DFT results

## Mg3YLu3Co2 (Pm, no. 6)
DFT (r2SCAN) results
mean distance from Y to its 2 nearest neighbours: 2.653 Å
mean distance from Lu to its 2 nearest neighbours: 2.708 Å